First-principles data

Crystal & Symmetry & Method & Result \\
\hline
Hf2ZnN & P63/mmc & r2SCAN meta-GGA & quadrupole coupling size (Zn) 33.8 MHz; highest NQR line (Zn) 10.1 MHz; field gradient Vzz (N) -0.34 ×10²¹ V/m²; field gradient's asymmetry (N) 0.00; quadrupole coupling size (N) 0.167 MHz; highest NQR line (N) 0.125 MHz \\
La4YAg5 & P4/mmm & r2SCAN meta-GGA & interband ε2 (3 eV) 7.1; interband ε2 (5 eV) 5.0 \\
Hf3Ti2Sb3 & P63/mcm & r2SCAN meta-GGA & permittivity at 633 nm (ε1) 4.6; permittivity at 633 nm (ε2) 18 \\
AgCu$_{2}$F$_{6}$ & P2$_{1}$/c, no. 14 & r²SCAN+U & nearest neighbours (Cu–F) 1.91 Å; nearest neighbours (Ag–F) 2.08 Å \\
BaCu4As2 & Cmmm & r2SCAN meta-GGA & interband ε2 (3 eV) 9.7; interband ε2 (5 eV) 7.4 \\
Hf$_{2}$Nb$_{4}$Ga$_{3}$C$_{3}$ & C2/c, no. 15 & r2SCAN meta-GGA & electrons per atom (filled shells, Ga 4p) 2.2; band centre from the Fermi level (filled shells, Ga 4p) -2.90 eV; electrons per atom (filled shells, C 2p) 3.2; band centre from the Fermi level (filled shells, C 2p) -4.44 eV \\
MgSbS$_{2}$Br & C2/m, no. 12 & r²SCAN+rVV10 & band centre from the valence band top (filled shells, Br 4p) -1.97 eV \\
W8Mn & I4/mmm & r2SCAN meta-GGA & shear modulus 132 GPa; Young's modulus 342 GPa; Poisson ratio 0.30; density 18 g/cm³; hydrostatic bulk modulus 282 GPa; universal anisotropy index 0.00 \\
Mn$_{5}$SnO$_{12}$ & C2/m, no. 12 & r²SCAN+U+rVV10 & electron mass (along b) 1.1 m_e; electron mass (at 19° from a) 1.2 m_e; electron mass (at 19° from the normal to the ab plane) 2.5 m_e \\
Rb2TiBr4F2 & I4/mmm & HSE06 hybrid DFT & calculated band gap 2.70 eV \\
Cu$_{3}$O$_{2}$(BO$_{3}$) & P2$_{1}$/c, no. 14 & r2SCAN meta-GGA & mean Bader basin volume (Cu) 9.4 Å³; mean Bader basin volume (B) 1.6 Å³; mean Bader basin volume (O) 12.1 Å³ \\
Mn6TaO12 & R-3 & r²SCAN+U & nearest neighbours (Mn–O) 1.89 Å; nearest neighbours (Ta–O) 1.92 Å \\
Ca$_{2}$Pd$_{3}$AgSn$_{4}$ & P$\bar{4}$m2, no. 115 & r2SCAN meta-GGA & mean Bader charge (Ca) 1.45 e; mean Bader charge (Pd) -0.95 e; mean Bader charge (Ag) -0.47 e; mean Bader charge (Sn) 0.11 e \\
Ba$_{5}$Si$_{4}$ & C2/m, no. 12 & r2SCAN meta-GGA & elastic constant (C46) 1.1 GPa \\
TaNbPd$_{2}$B$_{2}$ & Amm2, no. 38 & r2SCAN meta-GGA & electrons per atom (filled shells, Ta 5d) 3.8; band centre from the Fermi level (filled shells, Ta 5d) -3.52 eV; electrons per atom (filled shells, Nb 4d) 4.0; band centre from the Fermi level (filled shells, Nb 4d) -3.34 eV; electrons per atom (filled shells, Pd 4d) 9.2; band centre from the Fermi level (filled shells, Pd 4d) -3.50 eV \\
Ra$_{2}$InO$_{3}$Br & P4/nmm, no. 129 & r2SCAN meta-GGA & quadrupole coupling size (Br) 35.9 MHz; highest NQR line (Br) 18.0 MHz \\